Calculated properties

According to hybrid DFT (HSE06), an interstitial Mo atom (Mo$_\text{i}$) in 4H-carborundum (4H structure, spin-1/2 center with net charge +1 and roughly trigonal (C_3v) symmetry) has a net spin magnetization summed over all C sites of 0.27 electrons, a net spin magnetization summed over all Mo sites of 0.60 electrons and a net spin magnetization summed over all Si sites of 0.13 electrons.